First-principles data

Q: What does PBE+D3(BJ) give for trigonal ordered Sn₀.₇₅Ge₀.₂₅ [P3m1]?
A: The enthalpy of formation is 0.07 eV atom⁻¹.

Task: estimate the DFT-LDA result for a 2D form of rhombohedral MnTiSe₃ [R3m] (2-layer stack) (remark: not the ground state).
Answer: calculated band gap 0.00 eV

Task: estimate the GGA-PBE result for tetragonal NaLiCu₂TiSe₄ [P4̄2m].
Answer: enthalpy of formation -0.88 eV atom⁻¹

Q: What does r²SCAN give for orthorhombic P₂TaNbO₈ [Immm]?
A: The volume is 9.5 Å³ per atom.